1. copper in Fm-3m, pair of substitutional Mn and S atoms on the Cu sublattice, 108-site supercell, 4.43 Å apart, on lattice sites 4.37 Å apart, sharing 2 host neighbours: RPBE on rescaled r²SCAN geometries (remark: the same calculation in r2SCAN missed its lab check on indium's pairs in Cu and Ag) E_bind (> 0 attractive, < 0 repulsive) 0.024 eV
2. molybdenum in Im-3m, complex of an interstitial N atom and a substitutional P_Mo defect, 108-site supercell, 2.84 Å apart, sharing no host neighbours, N beside 5 Mo: r²SCAN (remark: not checked against measurements; the interaction reaches far, so further shells and periodic images may matter; may not be converged with the k-mesh) E_bind (> 0 attractive, < 0 repulsive) 0.060 eV
3. Ru in P6_3/mmc, Cu on one Ru site paired with F displaced from the center of a second, vacant Ru site, supercell, N_sites = 96: PBEsol on rescaled r²SCAN geometries (remark: the same calculation in r2SCAN missed its lab check on indium's pairs in Cu and Ag; may include binding to the vacancy beside F) maximum binding energy among the configurations examined (attraction positive) 0.501 eV
4. aluminum in Fm-3m, substitutional-interstitial Mo-H pair (Mo on the Al site), 108-site supercell, 4.35 Å apart, sharing 1 host neighbour, H beside 4 Al: PBEsol on rescaled r²SCAN geometries (remark: not checked against measurements; may not be converged with the k-mesh) E_bind (> 0 attractive, < 0 repulsive) -0.016 eV
5. nickel monosilicide in Pnma, Al_Si–N_Ni pair with N off-center, MnP type structure, 96-site supercell: r²SCAN (remark: not checked against measurements; may include binding to the vacancy beside N; the interaction reaches far, so further shells and periodic images may matter) maximum binding energy among the configurations examined (attraction positive) 0.412 eV